Simulation summary

La3Mg3Ir2In in P-62m, #189 / r2SCAN / volume 24 Å³ per atom
Cs7Co4F15 in P21/c / r2SCAN+U / largest spin moment within a sphere 2.61 μB / best other order less best altermagnet -3.6 meV per magnetic atom
Cs2InV2F7 in I4/mmm, #139 / r2SCAN+U / electrons per atom (filled shells, Cs 5p) 5.9 / band centre from the valence band top (filled shells, Cs 5p) -9.12 eV / electrons per atom (filled shells, In 5s) 1.9 / band centre from the valence band top (filled shells, In 5s) -3.23 eV / electrons per atom (filled shells, In 5p) 0.4 / band centre from the valence band top (filled shells, In 5p) -6.17 eV
Cs5P2I in I4/mcm, #140 / r2SCAN+rVV10 shifted to the HSE06 gap / refractive index at 589 nm (across c) 2.57 / refractive index at 589 nm (along c) 2.64
AcAl2 in P6/mmm, #191 / r2SCAN / states at the Fermi level per eV per atom of its element (Ac 6d) 0.96 / states at the Fermi level per eV per atom of its element (Ac 5f) 0.071 / states at the Fermi level per eV per atom of its element (Al 3p) 0.25
MnGeTeO6 in P312, #149 / r2SCAN+U / quadrupole coupling size (O) 6.92 MHz / highest NQR line (O) 1.91 MHz
Sc3Au2Zn in P4/mmm / r2SCAN (remark: metallic, and in good metals electrons carry most of the heat) / bulk over shear modulus 2.32 / longitudinal sound speed 4.32 km/s / transverse sound speed 2.26 km/s / mean sound speed 2.53 km/s / Debye temperature 282 K / minimum lattice thermal conductivity 0.69 W/(m K)
CsCu(SO4)2 in P-1, #2 / r2SCAN / field gradient Vzz (Cs) 9.23 ×10²¹ V/m² / field gradient's asymmetry (Cs) 0.79 / quadrupole coupling size (Cs) 0.765 MHz / highest NQR line (Cs) 0.153 MHz / field gradient Vzz (Cu) -15.9 ×10²¹ V/m² / field gradient's asymmetry (Cu) 0.02
CaCuIn3 in I4mm, #107 / r2SCAN / colour CIELAB (L*) 82 / colour CIELAB (a*) 4 / colour CIELAB (b*) -5 / colour CIELAB (C*) 7
Rh5Ir in C2/m / r2SCAN / interband ε2 (3 eV) 16 / interband ε2 (5 eV) 3.9
Rb3La2NpSe6 in C2/m, #12 / r2SCAN+rVV10 / formation energy -2.0 eV per atom
Sb3Te2S8 in C2/m / r2SCAN+rVV10 / states at the Fermi level 0.16 per eV per atom